First-principles data

## LaPb7 (Fm-3m)
r2SCAN results
calculated density: 10.71 g cm⁻³
energy above the convex hull of competing phases: 32 meV per atom
cohesive energy (E_coh): 3.20 eV per atom
electronic density of states at the Fermi level N(EF): 0.55 per eV per atom

## PaGe2 (Fddd)
r2SCAN results
calculated density: 9.97 g cm⁻³
energy above the convex hull of competing phases: 235 meV per atom
cohesive energy (E_coh): 4.96 eV per atom
electronic density of states at the Fermi level N(EF): 1.12 per eV per atom

## Sr8Al12SnO24 (Pm-3m)
r2SCAN results
calculated density: 2.99 g cm⁻³
energy above the convex hull of competing phases: -7 meV per atom
cohesive energy (E_coh): 6.02 eV per atom

## InIrTeS3 (P3m1)
r2SCAN+rVV10 results
calculated density: 6.43 g cm⁻³
energy above the convex hull of competing phases: 204 meV per atom
cohesive energy (E_coh): 4.03 eV per atom